1. clean β2(2×4) reconstruction of GaAs(001), reaction Zn(C2H5)2(g) → ZnC2H5* + C2H5* (dissociative adsorption; ZnC2H5 goes to the As atom and C2H5 to the Ga atom) at a threefold atom at the trench's edge and the dimer atom that it bears (bare Ga and bare As), lateral cell area of 2.55 nm²: r2SCAN+rVV10 bond distance of the new Zn-As bond in the product state 2.34 angstrom, bond distance of the new C-Ga bond in the product state 1.98 angstrom